free-standing slab model of the anatase (I41/amd) TiO₂ (101) surface containing 6 cation layers, 2×1 cell, bare, 1 Al on Ti sites and 1 F on O sites per 39 Å² cell, dopants in the second cation layer
functional: PBEsol on r2SCAN+rVV10 geometries
remark: the same calculation in r2SCAN+rVV10 missed its lab check
Al segregation energy with respect to the middle of the slab (negative values favor segregation): -0.044 eV per Al

a free-standing (110) film of 6 cation layers cut from rutile (P42/mnm) SnO2, 2×1 cell, bare, doped with 2 Al for Sn and 1 O vacancy per 43 Å² cell, dopants in the second cation layer
functional: LDA on r2SCAN+rVV10 geometries
remark: the same calculation in r2SCAN+rVV10 missed its lab check
Al segregation energy with respect to the middle of the slab (negative values favor segregation): 0.109 eV per Al

slab model of the orthorhombic Pca21 ZrO₂ (111) surface (free-standing, 6 cation layers), P along c, +P face capped with 1 OH⁻ and −P face with 1 H⁺, 2 Al substituting Zr plus 1 O vacancy per 46 Å² cell, dopants in the top cation layer of the −P face
functional: r2SCAN+rVV10
remark: this method missed its lab check; includes a lasting rearrangement of the host
Al segregation energy with respect to the middle of the slab (negative values favor segregation): -0.596 eV per Al

6-cation-layer rutile (P42/mnm) GeO₂(110) slab in vacuum, bare 2×1 supercell of 36 Å² with 2 Al substituting for Ge and 1 O vacancy, dopants in cation layer 2 from the surface
functional: r2SCAN+rVV10
remark: this method missed its lab check
Al segregation energy with respect to the middle of the slab (negative values favor segregation): -0.133 eV per Al